DFT results

tetragonal rutile tin dioxide, Sn-site Fe, energetically preferred configuration in each charge state by r2SCAN meta-GGA (remark: the supercell may bias an open shell's anisotropy; not checked against measurements) => slope of the formation energy with tensile biaxial strain in the (001) plane (charge 0) 25 meV/%, slope of the formation energy with tensile strain under uniaxial stress along [100] (charge 0) 5 meV/%
HZO (Pc, No. 7), Hf-site W paired with Hf-site Sr, ordered phase of the alloy, minimum-energy defect configuration at each q by DD-r2SCAN (remark: the supercell may bias an open shell's anisotropy; not checked against measurements) => slope of the formation energy with tensile biaxial strain in the (001) plane (charge -1, Fermi level at the valence band top) -163 meV/%, slope of the formation energy with tensile strain under uniaxial stress along [100] (charge -1, Fermi level at the valence band top) -22 meV/%
β-gallium oxide, Ga-site Ti paired with Ga-site Be, energetically preferred configuration in each charge state by DD-r2SCAN (remark: the supercell may bias an open shell's anisotropy; not checked against measurements) => slope of the formation energy with tensile biaxial strain in the (001) plane (charge +1, Fermi level at the valence band top) 132 meV/%, slope of the formation energy with tensile strain under uniaxial stress along [100] (charge +1, Fermi level at the valence band top) 37 meV/%
α-Al2O3 (R-3c), La on Al's site next to Zr on Al's site, in its lowest form at each charge by DD-r2SCAN (remark: the supercell may bias an open shell's anisotropy; not checked against measurements) => slope of the formation energy with tensile biaxial strain in the (001) plane (charge -1, Fermi level at the valence band top) -1123 meV/%, slope of the formation energy with tensile strain under uniaxial stress along [100] (charge -1, Fermi level at the valence band top, minimum over orientations) -446 meV/%, slope of the formation energy with tensile strain under uniaxial stress along [100] (charge -1, Fermi level at the valence band top, maximum over orientations) -369 meV/%